Calculations on Cu2ZnSnS4 (I-42m) with SCAN (remark: doubtful: it includes the strain energy of another functional's geometry) yield an energy relative to the I-4 structure of 2.82 meV/atom.